Computed values

Formula  Symmetry  Method  Result
BaGaO(BO3)  P3, no. 143  r2SCAN  hydrostatic piezoelectric coefficient dh 37.7 pC/N; minimum principal strain per unit electric field along the polar axis -6.6 pC/N; largest shear piezoelectric strain constant 46.7 pC/N; maximum thickness-shear electromechanical coupling coefficient k² 27.8 %
K2BaSnS4  Cm, no. 8  r²SCAN+rVV10  hydrostatic piezoelectric coefficient dh 3.7 pC/N; largest shear piezoelectric strain constant 61.4 pC/N; maximum thickness-shear electromechanical coupling coefficient k² 28.0 %
RbLiSiO3  Cc  r2SCAN  hydrostatic piezoelectric coefficient dh 7.5 pC/N; largest shear piezoelectric strain constant 21.6 pC/N; maximum thickness-shear electromechanical coupling coefficient k² 5.4 %
SrCaIBr3  Pc, no. 7  r²SCAN+rVV10  hydrostatic piezoelectric coefficient dh 5.4 pC/N; largest shear piezoelectric strain constant 28.5 pC/N; maximum thickness-shear electromechanical coupling coefficient k² 7.8 %